1. ZrTi3Co2Pb2 in Pm: r2SCAN meta-GGA reflectance at 589 nm 52.77 %, refractive index at 589 nm 3.605, refractive index at 193 nm 1.311, extinction coefficient at 193 nm 2.405
2. orthorhombic TiMoNiRu$_{5}$ in Pmm2, no. 25: TPSS reflectance at 589 nm 70.31 %, refractive index at 589 nm 3.761, extinction coefficient at 589 nm 5.293, refractive index at 193 nm 0.781, extinction coefficient at 193 nm 2.578
3. monoclinic TiSn$_{3}$SSe$_{7}$ in Pm, no. 6: r2SCAN+D3(BJ) reflectance at 589 nm 30.81 %, refractive index at 589 nm 3.225, extinction coefficient at 589 nm 0.891, refractive index at 193 nm 2.000, extinction coefficient at 193 nm 2.302
4. orthorhombic molybdenum triselenide in Imma, no. 74: r2SCAN meta-GGA reflectance at 589 nm 45.11 %, refractive index at 589 nm 2.535, extinction coefficient at 589 nm 2.445, refractive index at 193 nm 1.645, extinction coefficient at 193 nm 1.346
5. trigonal TaMo$_{2}$O$_{8}$ in P$\bar{3}$m1, no. 164: LAK reflectance at 589 nm 5.237 %, refractive index at 589 nm 1.560, extinction coefficient at 589 nm 0.175, refractive index at 193 nm 1.990, extinction coefficient at 193 nm 1.107
6. tetragonal ZrAgGe in P4/nmm, no. 129, on the lattice of ZrCuGe: r2SCAN meta-GGA reflectance at 589 nm 49.23 %, refractive index at 589 nm 3.597, extinction coefficient at 589 nm 2.685, refractive index at 193 nm 1.930, extinction coefficient at 193 nm 1.739
7. orthorhombic Zn$_{2}$CuGaSe$_{4}$ in Amm2, no. 38: r2SCAN meta-GGA reflectance at 589 nm 23.80 %, refractive index at 589 nm 2.822, extinction coefficient at 589 nm 0.454, refractive index at 193 nm 2.325, extinction coefficient at 193 nm 2.283
8. trigonal Bi$_{2}$SiN$_{2}$O$_{2}$ in P$\bar{3}$m1, no. 164: evGW0@r2SCAN reflectance at 589 nm 25.21 %, refractive index at 589 nm 3.016, extinction coefficient at 589 nm 0.050, refractive index at 193 nm 2.077, extinction coefficient at 193 nm 1.653
9. tetragonal WMo$_{4}$Si$_{3}$ in I4/mcm, no. 140: mBEEF reflectance at 589 nm 51.16 %, refractive index at 589 nm 3.666, extinction coefficient at 589 nm 2.873, refractive index at 193 nm 2.262, extinction coefficient at 193 nm 2.169
10. TaNbRh6 in P4/mmm, -3% biaxial strain in the (001) plane: DFT (PBEsol) reflectance at 589 nm 61.24 %, refractive index at 589 nm 4.628, extinction coefficient at 589 nm 4.011, refractive index at 193 nm 0.904, extinction coefficient at 193 nm 2.367
11. tetragonal K$_{2}$CuAuBr$_{6}$ in I4/mmm, no. 139, on the lattice of K2CuAuCl6: DFT (PBEsol) reflectance at 589 nm 28.34 %, refractive index at 589 nm 0.994, extinction coefficient at 589 nm 1.254, refractive index at 193 nm 2.209, extinction coefficient at 193 nm 0.667
12. orthorhombic Pb$_{2}$SeS$_{3}$ in Pmc2$_{1}$, no. 26: r2SCAN meta-GGA reflectance at 589 nm 37.24 %, refractive index at 589 nm 3.943, extinction coefficient at 589 nm 0.835, refractive index at 193 nm 1.306, extinction coefficient at 193 nm 1.942
13. orthorhombic Mg$_{2}$MoSe$_{5}$ in Cmcm, no. 63, at 15 GPa: BEEF-vdW reflectance at 589 nm 52.07 %, extinction coefficient at 589 nm 2.951, refractive index at 193 nm 1.937, extinction coefficient at 193 nm 1.909
14. tetragonal Pt$_{4}$CuAl$_{5}$ in P4/mmm, no. 123: MGGAC (remark: doubtful) reflectance at 589 nm 57.38 %, refractive index at 589 nm 1.946, extinction coefficient at 589 nm 3.096
15. ZnSiAs2 in I-42d, on the lattice of SnSiAs2: r2SCAN meta-GGA reflectance at 589 nm 46.89 %, refractive index at 589 nm 3.458, extinction coefficient at 589 nm 2.484, refractive index at 193 nm 1.149, extinction coefficient at 193 nm 2.179; vs measured: unstrained ZnSiAs2 (chalcopyrite, I-42d): refractive index = 3.19 (at 10600 nm)
16. tetragonal Hf$_{2}$VSn in P4/mmm, no. 123: TASK reflectance at 589 nm 47.68 %, refractive index at 589 nm 3.202, extinction coefficient at 589 nm 2.612, refractive index at 193 nm 1.557, extinction coefficient at 193 nm 2.308